Computed values

## tetragonal SrRuO4 in I4_1/a, no. 88
r2SCAN results
rms atomic displacement of strontium per Cartesian direction at 298 K: 0.097 angstrom
rms atomic displacement of ruthenium per Cartesian direction at 298 K: 0.097 angstrom
rms atomic displacement of oxygen per Cartesian direction at 298 K: 0.122 angstrom

## orthorhombic CaAg2GeSe4 in I222, no. 23, electrons in the conduction band
r²SCAN+SOC results
remark: The undoped crystal's own electrons and holes change the coefficient by 10 μV/K or more up to 10¹⁸ per cm³ at 300 K, up to 10¹⁹ at 600 K and up to 10²⁰ at 900 K, and the second set's often at heavier doping and lower temperature too. Those values hang on the gap, and on giving electrons and holes the same relaxation time. r2SCAN usually makes a gap too narrow. HSE06 gives these bands a gap of 0.63 eV
largest ratio of power factor to scattering time at 300 K: 8.8 ×10¹⁰ W/(m K² s)
largest ratio of power factor to scattering time at 600 K: 23 ×10¹⁰ W/(m K² s)
largest ratio of power factor to scattering time at 900 K: 35 ×10¹⁰ W/(m K² s)